Compound  Case  Functional  Remark  Initial-state contribution to the O 1s binding energy shift from the average over O atoms in the defect-free film [eV]  Change in the atom's initial-state O 1s binding energy on introducing the defect [eV]
amorphous InGaZnO4  O atom (bonded to 1 In, 1 Ga and 2 Zn; 3.07 Å from the defect) at an O vacancy (charge +2; the missing O was bonded to 1 In, 2 Ga and 1 Zn; nearest metals Ga at 2.3 Å, In at 2.4 Å, Ga at 2.5 Å, Ga at 2.8 Å and Zn at 2.9 Å)  DFT (r2SCAN)  not checked against measurements; a learned potential made the glass; without the cell's charged background, about 0.2 eV higher per unit of positive charge; with the core hole its sign may differ  0.81  0.22